Simulation summary

| Formula | Symmetry | Case | Functional | Remark | Result |
|---|---|---|---|---|---|
| β-Si$_3$N$_4$(0001) with 6.0 NH$_2$/nm² and 6.0 NH/nm² | - | band of the bend of NH bonded to two B and Si (mixed with the bend of NH bonded to two Si; the lower in wavenumber of 2 such; one mode per cell) at the reacting site after the step N-H* + B2H6 → N-B2H5* + H2, 1.5 nm² cell | GGA-PBEsol | such values missed their lab check in r2SCAN+rVV10; the product may have lower forms | vibrational frequency in the harmonic approximation 1164 cm^-1 |
| amorphous SiO2 with 4.1 OH per nm² | - | etch step (*O)2SiF2 + H(g) → (*O)SiHF2 + *O• (H• breaking the Si-O back bond, from the Si side; once the site has reacted with 1 HF), at a site with one Si that starts bonded to F at 1.57, F at 1.58, O at 1.60 and O at 1.61 Å, whose 1.61 Å bond breaks, 1.45 nm² cell | HSE06-D3(BJ)//r²SCAN+rVV10 with a ωB97M-V cluster correction | r2SCAN+rVV10 missed its lab check on barriers; a lower path may exist; one patch of a glass that a learned potential made; one site of one small amorphous model; semilocal DFT tends to lower or remove radicals' barriers; the saddle may be that of another motion; the surface is metastable, as it has a lower form | reaction barrier measured from the adsorbed initial state 2.83 eV; relative TS energy (separated reactants = 0) 2.80 eV; backward barrier 0.92 eV; effective barrier (largest energy rise from an earlier to a later state along the pathway) 2.83 eV |
| Fe on Ga's site near the interface of amorphous Al2O3 on amorphous InGa3Zn2O8 | - | 0.4 Å into the amorphous InGa3Zn2O8 from interface 1, at a site bonded to 4 O | TASK | one site in one model; includes a wider rearrangement of the stack; not converged with the cell's size; an unsure charge correction | effective correlation energy U (negative for negative-U behavior), charge state +2 0.19 eV; effective correlation energy U (negative for negative-U behavior), charge state +1 0.07 eV; effective correlation energy U (negative for negative-U behavior), charge state 0 2.74 eV |
| amorphous phase of ZrSiO$_4$ | - | one H2O molecule, at one cell's bottleneck, in a ring of 4 Zr, 2 Si and 6 O atoms, centred 2.03 Å from the nearest atom of the undisturbed glass, closest contact H to O 1.63 Å, at the transition state | r²SCAN+rVV10 | a learned potential made the glass; for the intact gas, which may also react with the glass; a lower path may be missing | 7th highest harmonic eigenfrequency of the guest with the glass immobilised 380 cm^-1; 8th highest harmonic eigenfrequency of the guest with the glass immobilised 300 cm^-1 |
| amorphous indium gallium zinc oxide with an atomic ratio of In:Ga:Zn = 10:1:1 | - | Zn atom (bonded to 4 O; 2.81 Å from the defect) at interstitial H (charge +1; as a hydroxyl; nearest metals In at 2.8 Å, Zn at 2.8 Å, In at 2.9 Å, Ga at 3.4 Å and In at 3.7 Å) | r²SCAN | such values missed their lab check; a learned potential made the glass; includes a lasting rearrangement of the glass | ⁶⁷Zn C_Q 31.8 MHz; asymmetry parameter of the nuclear quadrupole interaction 0.85 |
| baddeleyite (O$_2$Zr) | - | cadmium dopant on a zirconium site, net spin 2 μB at charge +2 and 1 μB at charge +1 | HISS | the same atoms are lower as another defect; the host also self-traps holes; such values missed their lab check | E$_{opt}$ (vertical), hole photoionization to the valence band from charge +2 2.35 eV |
| MoP | P-6m2 | interstitial Cl, most stable site, Cl next to 3 Mo and 6 P, Cl taken from Cl2 gas | PBEsol on rescaled r²SCAN geometries | not checked against measurements | energy of solution ΔE$_{sol}$ (ZPE not included) 6.25 eV; dissolution energy with r2SCAN zero-point correction 6.31 eV |
| interstitial metal impurity, Mo, in hydrogenated amorphous Si with 10 at.% H | - | charge 0, mean over cells | r²SCAN | a learned potential made the glass; a saddle is unconfirmed | net spin moment at the migration saddle point 0.7 Bohr magnetons; nearest-neighbor distance of Mo at the transition state of migration 2.11 angstrom; network deformation energy of the glass in the activated state of the diffusion hop 2.51 eV |
| acidic Si–N hydrolysis (cluster: SiF$_3$-NHSi(CH$_3$)$_3$, model for: SiCN, etchant: aq. H$_3$O⁺) | - | 3 further explicit waters, etchant at 1 mol/L, associative path | r²SCAN-D4/SMD//B3LYP-D4 | this method missed its lab check; probably too high, as the hydronium must stay beside the bond | ΔG of the reactant complex vs. separated reactants (25 °C) 31.6 kJ mol⁻¹; ΔG of the first intermediate (adduct) vs. separated reactants at 25 °C 48.6 kJ mol⁻¹; Gibbs free energy change from the separated reactants to the second intermediate, an adduct, at 25 °C 2.6 kJ mol⁻¹; Gibbs free energy of TS3 (H transfer) relative to the separated reactants at 25 °C 5.4 kJ mol⁻¹; ΔG(INT3, adduct) vs. separated reactants at 25 °C -7.4 kJ mol⁻¹; TS4 free energy referenced to the infinitely separated reactants (Si–N bond rupture and H transfer, 25 °C) 32.2 kJ mol⁻¹ |
| diffusion of the pair of substitutional S and a vacancy on Si sites in bulk tetragonal MoSi2 | - | - | GGA-PBEsol | the same calculation in r2SCAN missed its lab check | migration activation energy 1.12 eV |
| RhSi | Pnma | $\mathrm{He_{i}}$ diffusion, on the way He takes a site of Si and pushes that atom out, at the highest saddle for diffusion along [010], He next to 4 Si and 5 Rh, host Si displaced off the lattice sites | r²SCAN | rough, from a coarse k-mesh | relaxation volume 9.9 Å^3 |
| the aqueous conversion of [Ca(C4H5O6)(H2O)7]⁺ (square antiprismatic, singlet, ligand bound by 1 carboxyl O, protonated at alcohol O ×2 and carboxyl O) to [Ca(C4H5O6)(H2O)4]⁺ (capped trigonal prismatic, singlet, ligand bound by 1 alcohol OH and 2 carboxyl O, protonated at alcohol O, carboxyl O and coordinated alcohol O) | - | balanced by liquid water; ligand, in any protonation state: L-tartrate | ωB97M-V/SMD//B3LYP-D4 with no outer waters | not checked against measurements | standard Gibbs energy change (ΔG°, 25 °C) -12.0 kJ mol⁻¹ |
| surface-hydroxylated α-Al$_2$O$_3$(0001) with bridge-bonded OH at an areal density of 15.3 nm⁻² | - | band of the symmetric Mo-F stretch of F bonded to Mo (one mode per cell) at the reacting site before the step O-H* + (O)2MoF4* → (O)3MoF3* + HF (earlier: MoF6 binds at O-H and loses F as HF, then the grafted group loses F as HF to another O-H), 1.4 nm² cell | rev-vdW-DF2 | not checked against measurements; less sure, as it couples to atoms that were held | IR intensity per cell from the dynamic dipole normal to the surface 45 km/mol |
| SiC | F-43m | P on Si's site at the Si core of the 90° Shockley partial, Burgers vector 1/6⟨112⟩, line along ⟨110⟩, glide plane (111), core structure: glide set, with the double-period reconstruction, one defect per 12.3 Å of line | dielectric-dependent r²SCAN hybrid on r²SCAN geometries | the same calculation in r2SCAN missed its lab check in Si | binding energy to the dislocation in charge state +1 (positive = attractive) 0.73 eV |
| surface reaction Al(CH$_3$CH(CH$_2$)CH$_3$)Cl(ads) → AlCl(ads) + CH$_3$CH(CH$_2$)CH$_3$(ads) on aluminum-terminated Ni$_2$Al$_3$(10$\bar{1}$1) | - | - | harmonic transition-state theory on RPBE//rev-vdW-DF2 | the barrier may be too low, as DFT didn't follow the whole path | decadic logarithm of the forward rate coefficient in s⁻¹ at 200 °C 7.1; decadic logarithm of the forward rate coefficient in s⁻¹ at 300 °C 8.0; decadic logarithm of the forward rate coefficient in s⁻¹ at 400 °C 8.7; log10 of the reverse reaction rate per site in s⁻¹ at unit coverages and 300 °C 2.7 |
| zinc-blende AlAs | F$\bar{4}$3m | oxygen dopant on an arsenic site, net spin 0 μB at charge +1 and 1 μB at charge 0 | r²SCAN | such values missed their lab check | reorganization energy in charge state +1, from the optimized geometry of charge state 0 0.51 eV; S$_{HR}$ in charge state +1, from the geometry of charge state 0 22; effective phonon energy at charge +1, +1/0 configuration coordinate 22 meV; reorganization energy in charge state 0, from the optimized geometry of charge state +1 0.37 eV; S$_{HR}$ in charge state 0, from the geometry of charge state +1 15; effective phonon energy at charge 0, +1/0 configuration coordinate 24 meV |
| fluorine-terminated germanium (110) with one Ge-F bond per top-layer atom | - | etch step (*Ge)(*GeF)2GeF + HF(g) → (*GeF)2GeF2 + *GeH (HF breaking the Ge-Ge back bond), 1.36 nm² cell | HSE06-D3(BJ)//r²SCAN+rVV10 | not checked against measurements | energy of adsorption before reaction (negative = favourable) -0.28 eV; reaction energy ΔE$_r$ (product relative to isolated reactants) 0.25 eV |
| H$_2$ adsorbed on Mo(321) with a precoverage of 3.0 (CH$_3$)$_3$CN nm⁻² | - | 1.67 nm² cell | RPBE//rev-vdW-DF2 | the same calculation in rev-vdW-DF2 missed its lab check on clean surfaces; the layer rearranges into a higher form than its reference, and a lower one may exist; an adsorbed state may be short-lived; it may split as it lands; the layer has a lower arrangement that the search missed; the search may have missed a lower arrangement of the layer; the clean surface's cell may differ in width | weakening of adsorption relative to the clean surface (positive if weaker) 0.65 eV |
| Sn diffusion in the fcc Ir matrix, away from grain boundaries | - | - | RPBE | the same calculation in r2SCAN missed its lab check | energy difference between substitutional Sn and the most stable state of Sn there 0.00 eV; E(Sn_Ir + V_Ir pair) − E(most stable Sn state there) 1.12 eV |
| elementary step CHC(C)O* → CCO* + CH* on RuAl(110) with mixed Al/Ru termination | - | - | r²SCAN+rVV10//rev-vdW-DF2 | not checked against measurements; the slab's lower magnetic state isn't used | energy of reaction with all species adsorbed separately -0.82 eV |
| bare beta-Ga$_2$O$_3$(010) | - | ligand transfer O* + BF3 → O-BF2* + F*, which hands F to a top Ga atom (originally bonded to 3 O), 1.37 nm² cell | r²SCAN+rVV10 | the surface is metastable, as it has a lower form | change in zero-point energy from the adsorbed state to the transition state -0.02 eV; difference in zero-point vibrational energy between the transition state and the separated reactants 0.02 eV; zero-point vibrational energy correction to the adsorption energy before reaction 0.05 eV; zero-point contribution to the reaction energy, referenced to the separated reactants and taken to the product 0.03 eV |
| reaction Ni(cyclo[C(CHCH3)CHCHCHCH])(EtCp)* → Ni(EtCp)* + cyclo[C(CHCH3)CHCHCHCH]* on Al-terminated NiAl(100) | - | - | harmonic transition-state theory on optB88-vdW//rev-vdW-DF2 | the same calculation in rev-vdW-DF2 missed its lab check on barriers; a bond is so stretched that an adsorbate may be little more than its pieces | decadic logarithm of the forward rate coefficient in s⁻¹ at 200 °C 5.1; decadic logarithm of the forward rate coefficient in s⁻¹ at 300 °C 6.3; decadic logarithm of the forward rate coefficient in s⁻¹ at 400 °C 7.1 |
| fluorinated monoclinic ZrO$_2$($\bar{1}$11) surface at a F coverage of 18.0 nm⁻² | - | top Zr atom (originally bonded to 6 F; already out on the surface, 6.4 Å from its lattice site) carrying 3 OiPr (the surface has 3 F fewer), in a rebuilt form of the surface, 1.33 nm² cell | r²SCAN+rVV10 | includes a rearrangement of the surface; the surface has many rebuilt forms, and lower ones may exist; the surface is metastable, as it has a lower form | Bader charge of the Zr atom 2.66 e; total ligand charge by Bader partitioning -1.66 e; displacement of the Zr atom toward the vacuum -1.19 angstrom; smallest bond length linking the zirconium atom to the surface 2.17 angstrom; number of surface bonds retained by the Zr atom 3 |
| vacant O site near the junction of GeO$_2$ with the (001) surface of Ge | - | 4.8 Å into the amorphous GeO2 from interface 1, at a site bonded to 2 Ge, Fermi level at the VBM of Ge, against O2 molecules | HISS | one site in one model; not checked against measurements | E^f (q = +1) 4.16 eV; E^f (q = 0) 3.92 eV; E^f (q = -1) 5.52 eV |
| diamond (Fd-3m) with Al on 0.781% of the C sites (1.4×10²¹ cm⁻³) | - | periodic array of neutral dopants, at the undoped r2SCAN lattice, no spin-orbit coupling | LAK on r²SCAN geometries | not checked against measurements; its carriers are neither clearly free nor bound | change in CBM energy due to doping, with the host atom cores as reference 0.039 eV; unfolded spectral weight of the conduction band minimum 96 %; Al character at the bottom of the conduction band 1.3 %; conduction-band-edge spin splitting ΔE$_c$ (minority − majority) 0.010 eV |
| diamond (C) | - | germanium on a lattice site adjacent to interstitial carbon, charge +1, spin 1/2, about C1 symmetry, nucleus: C with 4 C at 1.47 to 1.58 Å, 2.24 Å from the atom with the most spin, mean of 2 alike | PBEsol on HSE06 geometries | - | ¹³C isotropic hyperfine parameter a$_{iso}$ 17.9 MHz; dipolar part of the ¹³C hyperfine interaction, (A∥ − A$_{iso}$)/2 2.85 MHz; atomic spin population (Voronoi partitioning) 0.021 electrons |
| Sb on Ir's site in amorphous Ir45Ta55 | - | mean over sites | PBEsol on r²SCAN geometries | not checked against measurements; a learned potential made the glass; only 2 sites gave a value; sites were chosen for an easy hop of the host's atom | dopant–vacancy pair binding energy, adjacent Ir vacancy, positive if attractive 0.27 eV; E$_m$ into a neighbouring V_Ir 0.39 eV |
| Si0.5Ge0.5(100)-(2×1), with one F on each dimer atom | - | etch step F2(g) → F (on a further Ge and a further Ge) + F (on the site's own Ge), with the surface's Ge-Ge parted (the first reaction of F2 near the Ge-Si back bond of (*Ge)(*Si)GeF2; once the site has reacted with 1 F2), at a site with one Ge that starts bonded to F at 1.72, F at 1.78, Si at 2.40 and Ge at 2.43 Å, 1.22 nm² cell | HSE06-D3(BJ)//r²SCAN+rVV10 | not checked against measurements; one random arrangement of the alloy | energy of adsorption before reaction (negative = favourable) -0.01 eV; reaction energy ΔE$_r$ (product relative to isolated reactants) -4.49 eV |
| HfO$_2$ with the monoclinic P21/c structure and 6.25% cationic substitution by Ti | - | clamped to the polar phase's (111) plane at -2% biaxial strain, in its own lowest orientation, one quasi-random Hf30Ti2O64 cell | r²SCAN+rVV10 | not checked against measurements; the monoclinic phase is strongly distorted | energy above the polar Pca2_1 film -0.5 meV per formula unit |
| gaseous SnH2Br2 | - | name: dibromodihydridotin | G0W0@ωB97X-D3(BJ)//ωB97X-D3(BJ) | - | binding energy of occupied level 1 counted down from the HOMO, degenerate levels counted once 10.8 eV |
| AlCo | Pm$\bar{3}$m | V_Al–P complex, P next to 8 Co and 6 Al | r²SCAN | run without spin, though r2SCAN would give the crystal moments | Bader charge on P -0.58 e; volume of the P atom's Bader basin 13.2 Å^3 |
| gas-phase proton-transfer reaction BH$_2$CH$_3$ + H$_2$ → BH$_3$ + CH$_4$ | - | - | ωB97M-V//ωB97X-D3(BJ) | this method missed its lab check on activation energies | activation enthalpy at 298 K relative to the separated reactants on the singlet surface 74.3 kJ mol⁻¹ |